Computed values

HISS run on an O vacancy near the interface of amorphous Al2O3 on β-Ga2O3(-201), 6.0 Å into the β-Ga2O3 from interface 1 (remark: one site in one model; shallow levels aren't counted) finished: most stable charge state q with Fermi level at the valence-band maximum of β-Ga₂O₃ = 2 e, most stable charge state q with Fermi level at the conduction-band minimum of β-Ga₂O₃ = 0.00 e
HISS run on V_O near the a-SiO₂/β-Ga₂O₃(2̄01) interface, site 2.9 Å inside β-Ga₂O₃, measured from interface 1, coordinated by 4 Ga (remark: one site in one model; shallow levels aren't counted) finished: most stable charge state q with Fermi level at the valence-band maximum of β-Ga₂O₃ = 2 e, most stable charge state q with Fermi level at the conduction-band minimum of β-Ga₂O₃ = -2 e